Calculated properties

substitutional N on the O site plus added H near the a-SiO₂/a-InGaZnO₄ heterointerface (interface model 2), within non-crystalline InGaZnO₄, 1.5 Å from interface no. 1 by HSE06 hybrid DFT (remark: one site in one model; shallow levels aren't counted; the passivant doesn't stay bonded at the defect; a nearby site is lower; a lower state of another sort isn't counted; includes a wider rearrangement of the stack; its depth differs with its charge) → stable charge with the Fermi level at the VBM of amorphous InGaZnO4 4 e, stable charge with the Fermi level at the CBM of amorphous InGaZnO4 0.00 e
a Ga vacancy with added H near the interface of amorphous Al2O3 on amorphous InGaZnO4, 2.2 Å into the amorphous InGaZnO4 from interface 1 by HSE06 hybrid DFT (remark: one site in one model; shallow levels aren't counted; the passivant doesn't stay bonded at the defect; includes a wider rearrangement of the stack; its depth differs with its charge) → stable charge with the Fermi level at the VBM of amorphous InGaZnO4 4 e, stable charge with the Fermi level at the CBM of amorphous InGaZnO4 -2 e